DFT results

formula	symmetry	system	method	remark	result
RuTi	Pm$\bar{3}$m, no. 221	Ca diffusion by exchange with a vacancy, on Ti's site, paired with a vacancy of Ti	RPBE on r2SCAN geometries	not checked against measurements; may not be converged with the cell's size	vacancy–solute binding energy, positive for attraction -0.02 eV
hafnium silicate (HfSiO$_{4}$)	I4$_{1}$/amd, no. 141	pair made of a P dopant on a Si site and antisite Si on the Hf sublattice, in its lowest form at each charge	DD-r2SCAN	its two charges lie on unlike sites or axes; not checked against measurements	(0/-) level relative to the valence band maximum 6.29 eV; ∂(ε(0/-1) − E$_{VBM}$)/∂P 53 meV/GPa; pressure coefficient of E$_{C}$ − ε(0/-1) -29 meV/GPa
Co(CO)$_{4}$* → Co(CO)$_{3}$* + CO* on Cl-precovered, Si-terminated CoSi$_{2}$(111) (8.1 Cl/nm²)	-	1.12 nm² cell	harmonic transition-state theory on RPBE//rev-vdW-DF2	the surface itself rearranges; may be too fast, as any rise to the separated fragments isn't counted	log10(reaction probability per collision from the gas) at 300 °C, site blocking by the layer ignored -17.1
an extra Be atom in amorphous W2C	-	relaxed from the largest voids, mean over sites	RPBE on r2SCAN geometries	not checked against measurements; a learned potential made the glass; the glass settled further at some sites	solution energy relative to bulk Be -0.31 eV